Simulation summary

* (010)-oriented monoclinic ordered Sc$_{0.75}$In$_{0.25}$N surface (P2$_1$/m), 8.1 Å thin film: DFT-PBE ionization energy 3.77 eV
* arsenic tritelluride, isolated sheet: PET-OMAD-S (machine-learned potential) formation energy from the elements 0.11 eV per atom
* (11-20)-oriented rhombohedral ordered AlP$_{0.8}$As$_{0.2}$ surface (R3m), 5.8 Å thin film: DFT (LDA) theoretical lowest direct band-gap energy E$_{dir}$ 0.331 eV
* (010)-oriented orthorhombic Fe$_3$Co surface (Cmmm), 4.0 Å thin film: DFT-PBEsol (remark: doubtful: it includes the strain energy of another functional's geometry) γ$_{surf}$ 3.31 J/m2
* rhombohedral ordered Si$_{3.5}$Ge$_{2.5}$C (R3m): DFT-PBE (remark: doubtful) average DOS within approximately ±0.4 eV of the Fermi level 0.099 states/eV per atom
* vanadium dioxide(R), (100) slab, 9.1 Å thin film: DFT-PBE workfunction 5.42 eV; vs measured: VO2 (P21/c): work function = 4.81 eV
* (010)-oriented monoclinic SrSiN$_2$ surface (P2$_1$/c), 3.6 Å thin film: DFT-PBEsol γ$_{surf}$ 1.46 J/m2
* tetragonal Nb$_3$Sb (P4$_2$/mmc), Zr dopant on a Nb site (site 1 of 2), -2.4% biaxial strain in the (001) plane, 1/24 doping: DFT-PBEsol (remark: doubtful: it includes the strain energy of another functional's geometry) ΔE$_{sub}$ 0.22 eV
* BiAs (C2/m), (100) surface, 14.4 Å film: DFT-PBEsol average distance from each atom to its closest neighbor 2.702 Å, extent of the slab's atomic coordinates along the surface normal 12.56 Å, smallest interatomic separation 2.606 Å
* rhombohedral Ge$_2$Si$_3$C$_3$Sn$_2$ (R3m), In dopant on a Ge site (site 2 of 2), doped with 25% indium: DFT (r2SCAN) average DOS within approximately ±0.4 eV of the Fermi level 0.100 states/eV per atom
* (11-20)-oriented rhombohedral MgSnSSe surface (R3m), 5.9 Å thin film: HSE06@PBE theoretical energy gap 2.28 eV
* (001)-oriented β-molybdenum digermanide surface (I4/mmm), 4.1 Å thin film: DFT-PBEsol workfunction 4.47 eV